First-principles data

| formula | symmetry | case | method | D(E) averaged from about 0.4 eV below to about 0.4 eV above EF [states/eV per atom] |
|---|---|---|---|---|
| BiSc6O12 | R-3, No. 148 | V_O[0] (3-fold site), 38-atom cell | r2SCAN meta-GGA | 0.000 |